The C_Si defect in β-trisilicon tetranitride was studied in r²SCAN, where its nearest-neighbor C-N distance (charge state +1) equals 1.51 Å, its carbon displacement from the lattice site in the +1 charge state equals 0.10 Å, its nearest-neighbor C-N distance (charge state 0) equals 1.52 Å, its carbon displacement from the lattice site in the 0 charge state equals 0.03 Å, its nearest-neighbor C-N distance (charge state -1) equals 1.44 Å and its carbon displacement from the lattice site in the -1 charge state equals 0.50 Å.